{"formula": "Sc₂W₃O₁₂", "sg": "No. 60", "case": "substitutional vanadium impurity at the Sc site", "xc": "r²SCAN with HSE06 band edges", "transition level above valence band (+2/+1) [eV]": 1.64, "transition level below conduction band (+2/+1) [eV]": 4.11, "transition level above valence band (+1/0) [eV]": 2.73, "transition level below conduction band (+1/0) [eV]": 3.02, "transition level above valence band (0/-1) [eV]": 4.32, "transition level below conduction band (0/-1) [eV]": 1.42}
{"formula": "GeAsSe", "sg": "No. 52", "case": "As-site vacancy (V_{As})", "xc": "DD-RSH-CAM", "transition level above valence band (0/-1) [eV]": 1.14, "transition level below conduction band (0/-1) [eV]": 1.42, "transition level above valence band (-1/-2) [eV]": 2.29, "transition level below conduction band (-1/-2) [eV]": 0.27, "transition level above valence band (-2/-3) [eV]": 2.42, "transition level below conduction band (-2/-3) [eV]": 0.14}
{"formula": "m-HfO₂", "case": "Mg at an interstitial site (Mgᵢ)", "xc": "HSE06", "remark": "further charges may be stable", "transition level above valence band (+2/+1) [eV]": 5.12, "transition level below conduction band (+2/+1) [eV]": 0.60, "transition level above valence band (+1/0) [eV]": 5.14, "transition level below conduction band (+1/0) [eV]": 0.58}
{"formula": "Ag₂SiSe₃", "sg": "No. 14", "case": "interstitial Ag (Agᵢ)", "xc": "r²SCAN with HSE06 band edges", "transition level above valence band (+1/0) [eV]": 1.66, "transition level below conduction band (+1/0) [eV]": 0.02}
{"formula": "double perovskite Ba₂TmNbO₆", "case": "substitutional Ti impurity at the Nb site (Ti_{Nb})", "xc": "r²SCAN with HSE06 band edges", "remark": "4f levels left out", "transition level above valence band (0/-1) [eV]": 0.93, "transition level below conduction band (0/-1) [eV]": 3.57}
{"formula": "Mg₂AsN₃", "sg": "No. 36", "case": "Mg-on-As antisite defect (Mg_{As})", "xc": "r²SCAN with HSE06 band edges", "transition level above valence band (-2/-3) [eV]": 3.06, "transition level below conduction band (-2/-3) [eV]": 1.04}
{"formula": "ErCuS₂", "sg": "No. 62", "case": "substitutional Zr impurity at the Er site (Zr_{Er})", "xc": "DD-RSH-CAM", "remark": "further charges may be stable; 4f levels left out", "transition level above valence band (+1/0) [eV]": 2.11, "transition level below conduction band (+1/0) [eV]": 0.94, "transition level above valence band (0/-1) [eV]": 2.87, "transition level below conduction band (0/-1) [eV]": 0.18}
{"formula": "ZnSnAsP", "sg": "No. 24", "case": "substitutional C impurity at the As site (C_{As})", "xc": "r²SCAN with HSE06 band edges", "transition level above valence band (0/-1) [eV]": 0.02, "transition level below conduction band (0/-1) [eV]": 1.12}
{"formula": "4H-SiC", "case": "defect pair of a substitutional O impurity at the C site and a substitutional Al impurity at the Si site (O_{C}–Al_{Si})", "xc": "r2SCAN", "transition level above valence band (+1/0) [eV]": 2.17, "transition level above valence band (0/-1) [eV]": 2.47}
{"formula": "LiCuCO₃", "sg": "No. 14", "case": "O-site vacancy (V_{O}), on the 4e position, fractional coordinates 0.44, 0.74, 0.62", "xc": "DD-RSH-CAM", "remark": "further charges may be stable", "transition level above valence band (+1/0) [eV]": 2.08, "transition level below conduction band (+1/0) [eV]": 3.45}
{"formula": "Ca₅Al₂P₆", "sg": "No. 55", "case": "substitutional Ge impurity at the P site (Ge_{P}), 4h position, fractional coordinates 0.01, 0.41, 0.5", "xc": "HSE06", "transition level above valence band (+1/0) [eV]": 0.15, "transition level below conduction band (+1/0) [eV]": 1.04, "transition level above valence band (0/-1) [eV]": 0.64, "transition level below conduction band (0/-1) [eV]": 0.55}
{"formula": "MgSnAsP", "sg": "No. 24", "case": "substitutional C impurity at the P site (C_{P})", "xc": "r²SCAN+rVV10 with HSE06 band edges", "transition level above valence band (0/-1) [eV]": 0.20, "transition level below conduction band (0/-1) [eV]": 1.51}